[r2SCAN meta-GGA] Y2HfSi2 (#127): unscreened free-electron (Drude) plasma energy = 2.80 eV, minimum Drude plasma frequency over polarization directions = 2.43 eV, lowest plasmon energy ħω_pl = 15.53 eV, solar energy absorption of an opaque layer = 53 %, visible light transmission (VLT) through a 10 nm film = 28 %, width of the hyperbolic region = 0.00 eV
[r2SCAN meta-GGA] Pt3Cu2Ag (#164): N_5d(EF) of Pt in states/(eV·Pt atom) = 0.52, N_3d(EF) of Cu in states/(eV·Cu atom) = 0.13, N_4d(EF) of Ag in states/(eV·Ag atom) = 0.034
[r2SCAN meta-GGA] La5Ru2Pd (#140): width of the hyperbolic region = 0.00 eV, ⟨ε2^inter⟩ (800–2500 nm) = 50
[r2SCAN+SOC] CaMgIn4S8 (#160): spin-splitting energy ΔE (VB) = 0.00 meV, energy separation of the spin-split conduction bands = 0.00 meV